Computed values

Crystal  Symmetry  Theory  Result
In2MnFeO6  P-6m2  DFT-PBE  ΔEf -1.5 eV per atom
Pb2ZrSnO6  P4mm, No. 99  mBJ  calculated smallest direct gap 3.624 eV